{"compound": "Ga4CoSc5", "space_group": "P4/mmm, #123", "system": "-3% biaxial strain parallel to (001), zero out-of-plane strain", "method": "LDA", "D(E) averaged from about 0.2 eV below to about 0.2 eV above E_F [states/eV per atom]": 0.491, "near-E_F spin polarization [%]": -0.21, "largest local magnetic moment (spin contribution) [μB]": 0.408}
{"compound": "PdTa3", "space_group": "Cmmm, #65", "system": "under 12 GPa pressure", "method": "SCAN", "D(E) averaged from about 0.2 eV below to about 0.2 eV above E_F [states/eV per atom]": 0.836, "mean Fermi speed [10⁵ m/s]": 4.582}
{"compound": "RuPbBaGe2", "space_group": "I4mm, #107", "method": "optB88-vdW", "D(E) averaged from about 0.2 eV below to about 0.2 eV above E_F [states/eV per atom]": 0.698}
{"compound": "Al5Co4Ta", "space_group": "P4/mmm, #123", "system": "under biaxial strain of +0.5% in the (001) plane", "method": "vdW-DF2", "D(E) averaged from about 0.2 eV below to about 0.2 eV above E_F [states/eV per atom]": 0.568, "E(ε) − E(0) [meV atom⁻¹]": 0.613, "half-trace of the in-plane stress tensor (compression negative) [GPa]": 1.287}
{"compound": "Cu3AsS2Se2", "space_group": "Fmm2, #42", "system": "under biaxial strain of +2.4% in the (100) plane", "method": "HSEsol", "D(E) averaged from about 0.2 eV below to about 0.2 eV above E_F [states/eV per atom]": 0.034}
{"compound": "niobium dioxide (NbO2)", "space_group": "Fmm2, #42", "method": "LDA", "D(E) averaged from about 0.2 eV below to about 0.2 eV above E_F [states/eV per atom]": 0.523, "mean Fermi speed [10⁵ m/s]": 2.744}
{"compound": "Cu2UGe2", "space_group": "I4/mmm, #139", "method": "PBEsol", "D(E) averaged from about 0.2 eV below to about 0.2 eV above E_F [states/eV per atom]": 1.428, "near-E_F spin polarization [%]": 79.36, "largest local magnetic moment (spin contribution) [μB]": 2.116, "experiment": "ordered moment 1.6 μB (ThCr2Si2 type, for U)"}
{"compound": "Cr2FeGaN", "space_group": "P4/mmm", "system": "-1.2% biaxial strain in the (001) plane", "method": "rMS-RPBEl", "D(E) averaged from about 0.2 eV below to about 0.2 eV above E_F [states/eV per atom]": 0.600, "near-E_F spin polarization [%]": -29.20, "largest local magnetic moment (spin contribution) [μB]": 1.712}